Formula; Space group; Theory; Remark; E_form [eV per atom]
Y₃Au₂Ag₃; P6̄2m; DFT-r2SCAN; -; -0.59
Zr₃Ta₅N₈; Amm2; rVV10; doubtful: it includes the strain energy of another functional's geometry; -1.29
ordered Sn₀.₇₅Si₀.₂₅; Pmma; DFT-PBEsol; -; 0.10
Pb₃SnSe₃Te; Amm2; DFT-HSE06; doubtful: it includes the strain energy of another functional's geometry; -0.51
SrCaTeO₅; Cm; DFT-PBEsol; -; -2.18
Ag3PS4; P-43m; MACE-MPA-0 (machine-learned potential); -; -0.16
Mg₄GaSn₅; P4/mmm; DFT (LDA); doubtful: it includes the strain energy of another functional's geometry; -0.11
AuPF₆; F4̄3m; DFT-PBEsol; -; -1.96
ordered Cd₀.₁₂₅Hg₀.₈₇₅Te; R3m; DFT-r2SCAN; -; -0.24
TaFe3; Fm-3m; DFT (LDA); doubtful: it includes the strain energy of another functional's geometry; -0.14
Y3Ga2PbGe; Cm; DFT (LDA); doubtful: it includes the strain energy of another functional's geometry; -0.70
NiCo6Ag; P4/mmm; DFT-HSE06; doubtful: it includes the strain energy of another functional's geometry; 0.08